H2 adsorbed on amorphous Ta2O5 with 4.7 OH nm⁻² after the reaction O-H* + MoF6 → O-MoF5* + HF (1.27 nm² supercell) was studied in r2SCAN+rVV10 (remark: not checked against measurements; one patch of a glass that a learned potential made; the precursor's own reaction is doubtful; the slab has a lower form), where its molecular adsorption energy (negative if bound) equals -0.08 eV.